Formula; System; Theory; Remark; Result
amorphous In-Ga-Zn-O (In:Ga:Zn = 1:3:6); O atom (neighbours Zn at 1.86 Å (which has 4 O), Zn at 1.87 Å (4 O), Zn at 1.93 Å (4 O)), quenched sample no. 8, free of defects, convolved with a 1 eV broadening function, energies calibrated on the observed peak of ZnO; r2SCAN with a full core hole; "such values missed their lab check; a learned potential made the glass"; "onset of the O K-edge absorption (where the cross-section reaches 0.25 Mb) 531.84 eV; centroid of the O K-edge absorption (over 528 to 548 eV) 538.75 eV; peak energy of the O K-edge absorption (1st of 3 peaks) 534.8 eV; peak energy of the O K-edge absorption (2nd of 3 peaks) 536.9 eV; peak energy of the O K-edge absorption (3rd of 3 peaks) 543.1 eV"
a-InGaZnO4 model prepared by cooling at 3 K/ps; O atom (neighbours Ga at 1.87 Å (which has 4 O), Zn at 1.99 Å (5 O), In at 2.22 Å (6 O), In at 2.29 Å (6 O)), quenched sample no. 8, free of defects, convolved with a 1 eV broadening function, energies calibrated on the observed peak of ZnO; r2SCAN with half a core hole; "such values missed their lab check; a learned potential made the glass"; "onset of the O K-edge absorption (where the cross-section reaches 0.25 Mb) 532.48 eV; centroid of the O K-edge absorption (over 528 to 548 eV) 538.96 eV; peak energy of the O K-edge absorption (1st of 2 peaks) 537.7 eV; peak energy of the O K-edge absorption (2nd of 2 peaks) 546.7 eV"
non-crystalline Ga-Zn oxide of metal composition Ga:Zn = 1:1; O atom (neighbours Ga at 1.84 Å (which has 4 O), Zn at 2.01 Å (4 O), Zn at 2.04 Å (4 O), Ga at 2.22 Å (5 O)), quenched sample no. 7, free of defects, convolved with a 1 eV broadening function, energies calibrated on the observed peak of ZnO; r2SCAN with half a core hole; "such values missed their lab check; a learned potential made the glass"; "onset of the O K-edge absorption (where the cross-section reaches 0.25 Mb) 532.33 eV; centroid of the O K-edge absorption (over 528 to 548 eV) 538.89 eV; peak energy of the O K-edge absorption (1st of 3 peaks) 535.0 eV; peak energy of the O K-edge absorption (2nd of 3 peaks) 543.6 eV; peak energy of the O K-edge absorption (3rd of 3 peaks) 547.1 eV"
non-crystalline In-Ga oxide of metal composition In:Ga = 2:1; O atom (neighbours Ga at 1.90 Å (which has 5 O), Ga at 2.01 Å (5 O), In at 2.10 Å (6 O), In at 2.33 Å (6 O)), quenched sample no. 8, free of defects, convolved with a 1 eV broadening function, energies calibrated on the observed peak of ZnO; r2SCAN with a full core hole; "such values missed their lab check; a learned potential made the glass"; "onset of the O K-edge absorption (where the cross-section reaches 0.25 Mb) 532.51 eV; centroid of the O K-edge absorption (over 528 to 548 eV) 538.75 eV; peak energy of the O K-edge absorption (1st of 2 peaks) 534.7 eV; peak energy of the O K-edge absorption (2nd of 2 peaks) 541.1 eV"
amorphous In-Ga-Zn-O (In:Ga:Zn = 2:1:3); O atom (neighbours In at 2.14 Å (which has 5 O), In at 2.24 Å (6 O), In at 2.26 Å (5 O), In at 2.30 Å (6 O)), quenched sample no. 4, free of defects, convolved with a 1 eV broadening function, energies calibrated on the observed peak of ZnO; LAK with a full core hole on r2SCAN geometries; "such values missed their lab check; a learned potential made the glass"; "onset of the O K-edge absorption (where the cross-section reaches 0.25 Mb) 531.42 eV; centroid of the O K-edge absorption (over 528 to 548 eV) 538.16 eV; peak energy of the O K-edge absorption (1st of 3 peaks) 532.9 eV; peak energy of the O K-edge absorption (2nd of 3 peaks) 537.7 eV; peak energy of the O K-edge absorption (3rd of 3 peaks) 546.8 eV"
non-crystalline In-Ga oxide of metal composition In:Ga = 1:2; O atom (neighbours Ga at 1.82 Å (which has 4 O), Ga at 1.87 Å (4 O), In at 2.14 Å (5 O)), quenched sample no. 7, free of defects, convolved with a 1 eV broadening function, energies calibrated on the observed peak of ZnO; r2SCAN with half a core hole; "such values missed their lab check; a learned potential made the glass"; "onset of the O K-edge absorption (where the cross-section reaches 0.25 Mb) 532.72 eV; centroid of the O K-edge absorption (over 528 to 548 eV) 539.16 eV; peak energy of the O K-edge absorption (1st of 2 peaks) 536.7 eV; peak energy of the O K-edge absorption (2nd of 2 peaks) 538.2 eV"
amorphous In-Ga-Zn oxide (In:Ga:Zn = 5:1:6); "O atom (of a hydroxyl; neighbours Zn at 1.98 Å (which has 4 O), Zn at 2.00 Å (4 O), In at 2.20 Å (5 O); H at 1.007 Å; 1.01 Å from the defect) at interstitial H (charge +1; as a hydroxyl; nearest metals Zn at 2.4 Å, Zn at 2.4 Å, In at 2.6 Å, Ga at 2.7 Å and In at 2.9 Å), 1 eV broadening, energy scale calibrated to ZnO's measured peak"; LAK with a full core hole on r2SCAN geometries; "such values missed their lab check; a learned potential made the glass"; "onset of the O K-edge absorption (where the cross-section reaches 0.25 Mb) 533.92 eV; centroid of the O K-edge absorption (over 528 to 548 eV) 539.61 eV; peak energy of the O K-edge absorption (the only peak) 539.1 eV"
amorphous Ga-Zn oxide (Ga:Zn = 1:5); "O atom (of a hydroxyl; neighbours Zn at 1.94 Å (which has 4 O), Zn at 2.05 Å (4 O), Zn at 2.07 Å (4 O); H at 1.003 Å; 1.0 Å from the defect) at interstitial H (charge +1; as a hydroxyl; nearest metals Zn at 2.4 Å, Zn at 2.4 Å, Zn at 2.6 Å, Zn at 2.8 Å and Zn at 2.8 Å), 1 eV broadening, energy scale calibrated to ZnO's measured peak"; r2SCAN with half a core hole; "such values missed their lab check; a learned potential made the glass; includes a lasting rearrangement of the glass"; "onset of the O K-edge absorption (where the cross-section reaches 0.25 Mb) 533.87 eV; centroid of the O K-edge absorption (over 528 to 548 eV) 540.25 eV; peak energy of the O K-edge absorption (the only peak) 540.8 eV"